First-principles data

DFT (PBEsol) gives the (010) surface of Pd5Au [C2/m] (16.6 Å film) (remark: doubtful) an electronic density of states near the Fermi level (within about 0.2 eV) of 1.941 states/eV per atom. HSE06 hybrid DFT predicts that Na2Cu2CrTe4 [C2/m] has an electronic density of states near the Fermi level (within about 0.2 eV) of 0.227 states/eV per atom, a spin polarization near the Fermi level of 4.41 % and a maximum local spin moment of 3.445 μB. MACE-MPA-0 (machine-learned potential) predicts that Ni9Nb3Ti2Zr [No. 1] has a ΔH_f of -0.22 eV per atom. r2SCAN meta-GGA gives the (11-20) ZnHg2CdS4 surface [No. 156] (6.1 Å film) an E_vac − E_CBM of 4.25 eV. mBEEF predicts that the point defect As_{Si} (site 2 of 5) in GeSi5 [No. 187] (1 in 40) (remark: doubtful: it includes the strain energy of another functional's geometry) has a substitution energy of 0.46 eV. HISS predicts that the (100) Al2Ni3Co2 surface [No. 12] (3.7 Å film) (remark: doubtful: the cells may be in different spin or electronic states, so their differences needn't come from the stated change) has a maximum local spin moment of 1.867 μB. N12 gives the (110) surface of MnRuCoSn [F-43m] (6.4 Å film) an E_vac − E_F of 4.14 eV. DFT (PBEsol) gives a neutral In vacancy (site 1 of 2) in InGaAlSb3 [Pm] (48-atom cell, from the pure elements) (remark: doubtful) an energy of formation of 1.52 eV. HISS predicts that the (100) Nb3Ta8 surface [No. 12] (7.7 Å film) has a calculated energy band gap of 0.00 eV. r2SCAN meta-GGA predicts that the point defect Sb_{As} in Cu3AsTe4 [No. 31] (1 in 4) has an a-axis length of 8.452 Å, a cell length b of 7.267 Å, a c-axis length of 6.981 Å, a mean dopant–neighbour distance over the 4 closest atoms of 2.819 Å and a ΔV/V (per-atom volumes) of 1.328 %. HISS predicts that LiRbO [No. 62] has a calculated largest eigenvalue gap in the neighborhood of the Fermi level of 4.542 eV and a calculated energy gap between occupied and unoccupied states of 4.542 eV. HSE06 hybrid DFT predicts that the (11-20) Zn2CdMgTe4 surface [No. 156] (8.8 Å film) has a mean nearest-neighbor separation of 2.670 Å, a geometric slab thickness excluding atomic radii of 7.486 Å and a shortest interatomic distance of 2.581 Å. evGW@r2SCAN gives the point defect Te_{Se}[0] in Cd6SSe2Te3 [No. 25] (24-atom cell) a calculated largest eigenvalue gap in the neighborhood of the Fermi level of 1.268 eV and a calculated energy gap between occupied and unoccupied states of 1.268 eV. DFT (PBEsol) gives a neutral Pd vacancy in Ba2Pd3In [R-3m] (24-atom cell) an electronic density of states near the Fermi level (within about 0.4 eV) of 0.580 states/eV per atom. SevenNet-0 (machine-learned potential) gives Fe substituting for Pt (next to 8 Nb and 4 Pt) in Nb2Pt3 [C2/m] (1 in 21) a substitution energy of 1.59 eV. rev-vdW-DF2 predicts that CoFeBaP2 [No. 119] has an electronic density of states near the Fermi level (within about 0.4 eV) of 0.577 states/eV per atom. r2SCAN meta-GGA gives the (11-20) MoTa2N3 surface [No. 187] (4.4 Å film) an E_vac − E_F of 4.08 eV. r2SCAN+rVV10 gives CrSb3S8 [R-3m] a V/N of 22.2 Å3/atom. PBEsol+DMFT predicts that the point defect Nb_{Ta} in RuTaBa2O6 [No. 225] (1 in 4) has a largest screened d-shell local moment in the paramagnetic phase of 0.877 μB and a max. d-shell μ_inst of 1.385 μB. HSE06 hybrid DFT predicts that the (11-20) AgPd surface [No. 187] (4.2 Å film) (remark: doubtful: it includes the strain energy of another functional's geometry) has a surface energy per unit area of 1.22 J m⁻². SevenNet-0 (machine-learned potential) predicts that TiPtAu7 [Imm2] (remark: doubtful: it relaxed to a cell whose proportions differ from the given one's by over 8%) has a ΔH_f of -0.21 eV per atom. MS0 gives the point defect Ga_{Sb}[0] in Ga3Nb3Ti7Sb3 [No. 189] (32-atom cell) an electronic density of states near the Fermi level (within about 0.4 eV) of 0.771 states/eV per atom. DFT (PBEsol) predicts that the (11-20) surface of Ce2In [P63/mmc] (8.1 Å film) has a mean nearest-neighbor separation of 3.069 Å, a geometric slab thickness excluding atomic radii of 5.660 Å and a shortest interatomic distance of 2.927 Å. HSE06 hybrid DFT gives Sn3GeSe4 [P4/mmm] a calculated energy band gap of 0.00 eV. PET-OMat-S (machine-learned potential) gives InCuCa [No. 189] a V/N of 22.5 Å3/atom. HSE06 hybrid DFT predicts that the point defect Li_{i}[0] in Fr2GeAs2 [No. 15] (30-atom cell, from the pure elements) (remark: doubtful: it includes the strain energy of another functional's geometry) has an energy of formation of 0.72 eV. GFN1-xTB (tight binding) gives Ge5Si5C2 [No. 1] an electronic density of states near the Fermi level (within about 0.4 eV) of 0.165 states/eV per atom. DFT (PBEsol) gives the (010) Mo2W3 surface [No. 69] (6.7 Å film) an E_vac − E_F of 4.90 eV. r2SCAN meta-GGA gives the point defect Ba_{La} in RhLaMgGe2 [No. 119] (1 in 5) a substitution energy of 1.60 eV. r2SCAN meta-GGA gives Ta4CuGa [P4/mcc] an a-axis length of 6.260 Å and a c-axis length of 5.006 Å. r2SCAN meta-GGA gives the point defect V_{Mn}[0] in MnLiO4 [No. 63] (48-atom cell) a mean outward relaxation of the nearest neighbours around the defect of -0.362 Å and a greatest distance moved by any host atom of 0.918 Å. DFT (PBEsol) gives the point defect V_{Li}[0] in AlFeLi2O4 [No. 31] (32-atom cell) (remark: doubtful) a calculated largest eigenvalue gap in the neighborhood of the Fermi level of 1.048 eV.